| formula | case | method | remark | lowest-formation-energy charge state at the VBM of orthorhombic Hf0.5Zr0.5O2 [e] | stable charge state (EF at CBM of orthorhombic Hf0.5Zr0.5O2) [e] |
|---|---|---|---|---|---|
| O vacancy near the interface of orthorhombic Hf0.5Zr0.5O2(100) on amorphous Al2O3 | 4.2 Å from interface 1 in a-Al2O3, coordinated by 3 Al | TASK | one site in one model; shallow levels aren't counted; a lower structure may be missing | 2 | 0.00 |
| O vacancy near the interface of orthorhombic Hf0.5Zr0.5O2(100) on amorphous SiO2 | 5.9 Å beyond interface 1, inside orthorhombic Hf0.5Zr0.5O2 | TASK | one site in one model; shallow levels aren't counted | 2 | -2 |